First-principles data

formula & system & theory & remark & result \\
\hline
amorphous GaZnO_x (Ga/Zn = 5/1) & O atom (neighbours Ga at 1.83 Å (which has 4 O), Ga at 1.97 Å (4 O), Zn at 2.01 Å (4 O); H at 2.08 Å; 2.08 Å from the defect) at interstitial H (charge 0; as unbonded H; nearest metals Zn at 2.4 Å, Ga at 2.6 Å, Ga at 2.7 Å, Ga at 2.7 Å and Ga at 2.8 Å) & LAK on r2SCAN geometries & a learned potential made the glass; this form is never the stable one in HSE06 & l = 0 component of the spin population in the atom's PAW augmentation sphere 0.009 electrons; p contribution to the atom's net spin in its projector augmented-wave (PAW) sphere 0.114 electrons \\
amorphous InGaO_x (In/Ga = 1/2) & In atom (neighbours O at 2.07, 2.15, 2.23 and 2.27 Å; nearest metal Ga at 3.15 Å; 5.0 Å from the defect) at an O vacancy holding one H (charge 0; as H on metal; the missing O was bonded to 3 Ga; nearest metals Ga at 1.6 Å, Ga at 2.2 Å, Ga at 2.6 Å, Ga at 2.8 Å and Ga at 3.1 Å) & HSE06 on r2SCAN geometries & a learned potential made the glass; this form is never the stable one in HSE06 & l = 0 component of the spin population in the atom's PAW augmentation sphere 0.069 electrons; p contribution to the atom's net spin in its projector augmented-wave (PAW) sphere 0.042 electrons; d-projected spin population within the atomic PAW sphere 0.009 electrons \\
amorphous InGaZnO4 of low density (5.53 g/cm³) & Ga atom (neighbours O at 1.83, 1.84 and 1.86 Å; H at 1.66 Å; nearest metal In at 3.02 Å; 1.66 Å from the defect) at an O vacancy holding one H (charge 0; as H on metal; the missing O was bonded to 2 In, 1 Ga and 1 Zn; nearest metals Ga at 1.8 Å, In at 2.0 Å, In at 2.5 Å, Zn at 2.6 Å and In at 3.2 Å) & HSE06 on r2SCAN geometries & a learned potential made the glass; this form is never the stable one in HSE06 & l = 0 component of the spin population in the atom's PAW augmentation sphere 0.011 electrons; p contribution to the atom's net spin in its projector augmented-wave (PAW) sphere 0.019 electrons; d-projected spin population within the atomic PAW sphere 0.005 electrons \\
amorphous 2:3:1 indium-gallium-zinc oxide & O atom (neighbours Zn at 1.87 Å (which has 3 O), In at 2.15 Å (5 O), In at 2.20 Å (6 O); 2.97 Å from the defect) at an O vacancy with one H 3.0 Å away (charge 0; as H on metal; the missing O was bonded to 2 Ga and 1 Zn; the metals nearest to the vacant site are Zn at 2.1 Å, In at 2.1 Å, In at 2.5 Å, Ga at 3.2 Å and Ga at 3.6 Å) & LAK on r2SCAN geometries & a learned potential made the glass; this form is never the stable one in HSE06 & l = 0 component of the spin population in the atom's PAW augmentation sphere 0.011 electrons; p contribution to the atom's net spin in its projector augmented-wave (PAW) sphere 0.099 electrons \\
amorphous 5:1:6 indium-gallium-zinc oxide & In atom (neighbours O at 2.08, 2.10, 2.18 and 2.35 Å; H at 1.78 Å; nearest metal Zn at 3.07 Å; 1.78 Å from the defect) at an O vacancy with one H 2.7 Å away (charge 0; as H on metal; the missing O was bonded to 2 In and 2 Zn; the metals nearest to the vacant site are In at 2.0 Å, Zn at 2.0 Å, In at 2.2 Å, Zn at 2.7 Å and Ga at 3.6 Å) & r²SCAN & a learned potential made the glass; this form is never the stable one in HSE06 & l = 0 component of the spin population in the atom's PAW augmentation sphere -0.004 electrons; p contribution to the atom's net spin in its projector augmented-wave (PAW) sphere 0.005 electrons; d-projected spin population within the atomic PAW sphere 0.008 electrons \\
amorphous GaZnO_x (Ga/Zn = 1/2) & O atom (neighbours Zn at 1.93 Å (which has 4 O), Zn at 1.98 Å (4 O), Zn at 2.00 Å (4 O), Zn at 2.02 Å (4 O); 3.18 Å from the defect) at an O vacancy (charge +1; the missing O was bonded to 1 Ga and 2 Zn; nearest metals Ga at 1.6 Å, Zn at 1.9 Å, Zn at 2.1 Å, Ga at 2.9 Å and Zn at 3.4 Å) & HSE06 on r2SCAN geometries & a learned potential made the glass; this form is never the stable one in HSE06 & l = 0 component of the spin population in the atom's PAW augmentation sphere 0.003 electrons; p contribution to the atom's net spin in its projector augmented-wave (PAW) sphere 0.042 electrons \\
amorphous InGaO_x (In/Ga = 1/1) & H atom (neighbours In at 1.89 Å (which has 4 O), In at 1.99 Å (5 O); nearest O at 2.59 and 2.83 Å) at an O vacancy holding one H (charge 0; as H on metal; the missing O was bonded to 2 In and 1 Ga; nearest metals Ga at 2.0 Å, In at 2.0 Å, In at 2.1 Å, In at 3.7 Å and Ga at 3.7 Å) & HSE06 on r2SCAN geometries & a learned potential made the glass; it may ionize in a larger cell; this form is never the stable one in HSE06 & l = 0 component of the spin population in the atom's PAW augmentation sphere 0.029 electrons \\
amorphous GaZnO_x (Ga/Zn = 2/1) & Ga atom (neighbours O at 1.79, 1.90, 1.90 and 1.94 Å; nearest metal Ga at 3.09 Å; 4.75 Å from the defect) at an O vacancy (charge +1; the missing O was bonded to 2 Ga and 1 Zn; nearest metals Ga at 1.7 Å, Ga at 1.7 Å, Zn at 2.1 Å, Zn at 3.6 Å and Zn at 3.8 Å) & LAK on r2SCAN geometries & a learned potential made the glass; this form is never the stable one in HSE06 & l = 0 component of the spin population in the atom's PAW augmentation sphere 0.001 electrons; p contribution to the atom's net spin in its projector augmented-wave (PAW) sphere 0.002 electrons; d-projected spin population within the atomic PAW sphere 0.001 electrons \\
amorphous 1:2:1 indium-gallium-zinc oxide & H atom (neighbours Ga at 1.56 Å (which has 3 O); nearest O at 2.73 and 2.87 Å) at an O vacancy holding one H (charge 0; as H on metal; the missing O was bonded to 1 In and 2 Ga; nearest metals Ga at 1.8 Å, Ga at 2.3 Å, Ga at 3.1 Å, In at 3.4 Å and Ga at 3.5 Å) & HSE06 on r2SCAN geometries & a learned potential made the glass; this form is never the stable one in HSE06 & l = 0 component of the spin population in the atom's PAW augmentation sphere 0.003 electrons \\
amorphous InGaO_x (In/Ga = 1/5) & In atom (neighbours O at 2.10, 2.15, 2.18, 2.18, 2.21 and 2.42 Å; nearest metal Ga at 2.98 Å; 3.75 Å from the defect) at an O vacancy holding one H (charge 0; as H on metal; the missing O was bonded to 3 Ga; nearest metals Ga at 2.1 Å, Ga at 2.3 Å, Ga at 2.5 Å, Ga at 3.2 Å and In at 3.4 Å) & LAK on r2SCAN geometries & a learned potential made the glass; this form is never the stable one in HSE06 & l = 0 component of the spin population in the atom's PAW augmentation sphere 0.002 electrons; p contribution to the atom's net spin in its projector augmented-wave (PAW) sphere 0.000 electrons; d-projected spin population within the atomic PAW sphere 0.000 electrons \\
amorphous 1:4:1 indium-gallium-zinc oxide & In atom (neighbours O at 2.11, 2.20, 2.22, 2.25, 2.28 and 2.29 Å; nearest metal Ga at 3.28 Å; 6.25 Å from the defect) at an O vacancy with one H 4.3 Å away (charge 0; as H on metal; the missing O was bonded to 3 Ga; the metals nearest to the vacant site are Ga at 1.7 Å, Zn at 2.0 Å, In at 2.1 Å, Ga at 3.1 Å and Zn at 3.4 Å) & HSE06 on r2SCAN geometries & a learned potential made the glass; this form is never the stable one in HSE06 & l = 0 component of the spin population in the atom's PAW augmentation sphere 0.001 electrons; p contribution to the atom's net spin in its projector augmented-wave (PAW) sphere 0.000 electrons; d-projected spin population within the atomic PAW sphere 0.000 electrons \\
amorphous 1:1:2 indium-gallium-zinc oxide & In atom (neighbours O at 2.06, 2.09, 2.11, 2.17 and 2.19 Å; nearest metal Ga at 3.17 Å; 4.07 Å from the defect) at an O vacancy with one H 4.0 Å away (charge 0; as H on metal; the missing O was bonded to 2 In and 2 Zn; the metals nearest to the vacant site are Ga at 1.8 Å, In at 2.0 Å, Zn at 2.1 Å, Zn at 2.8 Å and Zn at 3.3 Å) & HSE06 on r2SCAN geometries & a learned potential made the glass; this form is never the stable one in HSE06 & l = 0 component of the spin population in the atom's PAW augmentation sphere 0.002 electrons; p contribution to the atom's net spin in its projector augmented-wave (PAW) sphere 0.001 electrons; d-projected spin population within the atomic PAW sphere 0.000 electrons \\